Relaxed structures from a DFT study of the aqueous cleavage of the Al-N bond of Al(NH2)2(NH3)-NHAl(NH2)2(NH3) (a cluster model of AlN) by OH⁻; 3 further explicit waters, hydrolysis

They can include metastable forms and fragments. Learned potentials proposed many of the starting structures.

The reactants' complex (2 Al, 22 H, 7 N and 4 O atoms, charge -1, singlet), relaxed in B3LYP-D4 in a continuum of water:
35
pbc="F F F"
N 2.046 1.53 0.229
Al 1.138 0.089 1.576
N 1.813 1.128 2.966
N 2.099 -1.227 0.641
N -0.579 0.628 0.818
Al -1.663 -0.363 -0.6
N -1.654 1.387 -1.752
N -1.435 -2.099 0.533
N 0.103 -0.884 -1.541
O 1.085 1.63 -2.542
O -2.671 -1.272 -1.894
O -3.222 0.132 0.3
O 0.231 -1.145 2.684
H 1.863 2.481 0.561
H 1.754 1.516 -0.768
H 1.741 0.865 3.947
H 2.484 1.889 2.882
H 2.978 -1.023 0.166
H -0.522 1.607 0.531
H 2.169 -2.169 1.027
H -2.165 -1.759 -2.555
H -2.283 1.291 -2.552
H -1.983 2.201 -1.228
H -0.854 -1.92 1.375
H -0.997 -2.868 0.021
H 0.825 -1.154 -0.839
H 0.015 -1.661 -2.198
H 0.512 -0.087 -2.063
H 1.563 1.983 -3.305
H -2.341 -2.445 0.852
H -1.23 0.651 1.607
H 3.064 1.43 0.235
H -4.005 -0.233 -0.132
H 0.831 -1.744 3.147
H -0.712 1.619 -2.13

The products' complex (2 Al, 22 H, 7 N and 4 O atoms, charge -1, singlet), relaxed in B3LYP-D4 in a continuum of water:
35
pbc="F F F"
N 0.852 2.431 -2.989
Al 0.516 1.749 -1.301
N -1.138 1.947 -0.431
N -0.155 -0.054 -2.131
N 1.188 3.567 -0.44
Al -0.861 -1.667 1.427
N 0.75 -0.453 1.977
N -2.481 -2.937 0.928
N -0.761 -2.519 3.064
O 1.821 0.936 -0.38
O -1.943 -0.255 1.203
O -0.038 -2.261 -0.048
O 2.509 -1.662 -0.804
H 1.228 3.354 -3.196
H 0.723 1.929 -3.866
H -1.967 1.711 -0.979
H -1.346 2.84 0.018
H -1.056 0.043 -2.606
H -0.265 -0.796 -1.421
H 0.496 -0.423 -2.828
H 0.655 4.385 -0.747
H 1.079 0.153 1.204
H 0.503 0.16 2.757
H -2.816 -2.747 -0.019
H -2.235 -3.93 0.955
H 1.563 -0.994 2.283
H -1.365 -3.274 3.383
H -0.096 -2.301 3.803
H 2.168 3.754 -0.665
H -3.285 -2.818 1.549
H -1.579 0.53 0.722
H 1.128 3.548 0.581
H 0.916 -2.046 -0.227
H 3.223 -1.893 -0.193
H 2.068 -0.007 -0.581
